Calculations on the Ti-terminated C49 TiSi2(010) / 4 atomic planes of hcp Ru(0001) / Ti-terminated C49 TiSi2(010) junction (layers named in order from the bottom, domain matching 6:12:6 in surface cells, strain within 2.4%, close-packed rows offset in azimuth by 13° then 13° relative to the preceding layer) with DFT (PBEsol) (remark: the same calculation in r2SCAN missed its lab check; an idealized interface) yield an ideal work of adhesion between the ruthenium layer and the TiSi2 above it of 4.28 J m-2.
With RPBE, we obtain for the hcp Ru(0001) / AlAu2-terminated P21/m AuAl(101) junction (stacking from bottom to top, 10:2 coincidence cell, strain ≤ 2.7%, close-packed rows rotated by 8° from one crystal to the next) (remark: the same calculation in r2SCAN missed its lab check; an idealized interface) a W_adh, AuAl on Ru of 2.53 J m-2.
Calculations on the coincidence interface of Si-terminated NiSi2(111) with Si-terminated 3C-SiC(111) (near-coincidence 9:13 cell, rotated through 13.9°, SiC layer under 2.9% and 2.9% in-plane strain) with r2SCAN+rVV10 (remark: the same calculation in r2SCAN missed its lab check; an idealized interface; its electronic or magnetic state is unsure) yield a work of adhesion, W_ad of 3.04 J m-2 and an ideal work of separation, with no transfer of interfacial atoms between the faces of 3.04 J m-2.
With DFT (PBEsol), we obtain for 11 atomic planes of N-terminated cubic (rock-salt) TiN(111) sandwiched between two fcc Rh(111) electrodes (layers named in order from the bottom, domain matching 9:7:9 in surface cells, strain within 1.2%, close-packed rows offset in azimuth by 19° then 19° relative to the preceding layer, one lead twinned relative to the other) (remark: the same calculation in r2SCAN missed its lab check; an idealized interface) a work of adhesion W_ad of the interface between TiN and the top Rh layer of 2.48 J m-2.
Calculations on the fcc Cu(111) / 3 atomic planes of Ta-terminated WC-type TaN(0001) / fcc Cu(111) junction (layers named in order from the bottom, domain matching 4:3:4 in surface cells, strain within 0.4%, close-packed rows offset in azimuth by 30° then 30° relative to the preceding layer, one lead twinned relative to the other) with DFT (PBEsol) (remark: the same calculation in r2SCAN missed its lab check; an idealized interface) yield a work of adhesion W_ad of the interface between TaN and the top Cu layer of 4.09 J m-2.
With DFT (PBEsol), we obtain for the (111) fcc Cu / (100) I4/mmm Al4Ca heterojunction (stacking from bottom to top, 26:3 coincidence cell, strain ≤ 2%, close-packed rows rotated by 8° from one crystal to the next) (remark: the same calculation in r2SCAN missed its lab check; an idealized interface) a W_adh, Al4Ca on Cu of 2.37 J m-2.
With r2SCAN+rVV10, we obtain for the coincidence interface of Ru(0001) with Al-terminated α-Al2O3(0001) (near-coincidence 3:1 cell, rotated through 30°, Al2O3 layer under -1.6% and -1.6% in-plane strain) (remark: the same calculation in r2SCAN missed its lab check; an idealized interface) a work of adhesion, W_ad of 2.06 J m-2.
With DFT (PBEsol), we obtain for the MnP-type NiSi(010) / hcp Ti(0001) junction (stacking from bottom to top, 1:4 coincidence cell, strain ≤ 2.7%, close-packed rows rotated by 13° from one crystal to the next) (remark: the same calculation in r2SCAN missed its lab check; an idealized interface; a lower structure may exist) an adhesion work W_a of Ti on underlying NiSi of 4.61 J m-2.